First-principles data

At the r²SCAN+rVV10 level, SiMe3(OEt) adsorbed on Ru(0001), with a full layer of H in fcc hollows (molecular adsorption, coverage 0.99 nm⁻²) shows a Bader charge on the adsorbate (net, positive for electron loss) of -0.02 e and a ΔWF on adsorption of -0.43 eV.

At the HSE06 ΔSCF level, an O atom (bonded to 2 Si at 1.63 to 1.64 Å with an angle of 125°; 3.1 Å from the defect's centre; 2.6 Å into the amorphous SiO2 from the interface at the Si face (0001) of 4H-SiC) at a Si dangling bond (backed by three C) with added F (charge 0; 0.1 Å into the 4H-SiC from the interface at the Si face (0001) of 4H-SiC) in a stack of atomistic model 2 of SiO2 on the basal planes of 4H-SiC (remark: atoms' shifts narrowly missed their lab check; one small model of the interface) shows an O 1s chemical shift from the average binding energy in the bulk-like region of the amorphous SiO2 in the absence of the defect of -0.62 eV.

At the harmonic transition-state theory on rev-vdW-DF2 level, the reaction Ta(N(CH3)2)(NH2)* → Ta(N(CH3)2)(NH)* + H* on N-terminated ε-TaN(10-11) (remark: this method missed its lab check on barriers) shows a log₁₀ of the forward rate constant k_f (s⁻¹) at 200 °C of 6.8, a log₁₀ of the forward rate constant k_f (s⁻¹) at 300 °C of 8.1, a log₁₀ of the forward rate constant k_f (s⁻¹) at 400 °C of 9.0 and a 300 °C reverse rate constant per site at unit coverages, log10(k/s⁻¹) of -1.2.

At the ωB97M-V//ωB97X-D3(BJ) level, the gas-phase dissociative ionization e⁻ + BMe2(SMe) → BMe2⁺ + SMe + 2 e⁻ (remark: not checked against measurements) shows a thermodynamic threshold (T = 0 K) of 10.46 eV.

At the ωB97M-V//ωB97X-D3(BJ) level, the gas-phase dissociative electron attachment e⁻ + InCpMe → InMe + Cp⁻ (remark: not checked against measurements) shows a thermodynamic threshold (T = 0 K) of -0.63 eV.

At the DFT (r2SCAN) level, the Ir/Ir via interface, fcc (111) on both sides, with 3.5 B atoms/nm² at the interface (bottom-up layer sequence, 0° between close-packed rows, leads aligned with one another) (remark: this method missed its lab check; an idealized interface) shows a work of separation for the easiest cleavage plane of 4.76 J/m^2.

According to ωB97M-V//ωB97X-D3(BJ), the gas-phase dissociation SeH(OMe) → SeH + OCH3 (remark: not checked against measurements) has a BDE at 0 K of 2.06 eV.

According to LAK on r²SCAN geometries, an O atom (bonded to 2 In and 2 Ga; 2.74 Å from the defect) at interstitial H (charge +1; as a hydroxyl; nearest metals In at 2.6 Å, In at 2.6 Å, Zn at 2.8 Å, Ga at 3.0 Å and Ga at 3.0 Å) in amorphous InGaZnO4 of low density (5.53 g/cm³) (remark: such values missed their lab check; a learned potential made the glass; the sign means little, as η is near 1) has a ¹⁷O NMR quadrupolar coupling parameter C_Q of 2.47 MHz.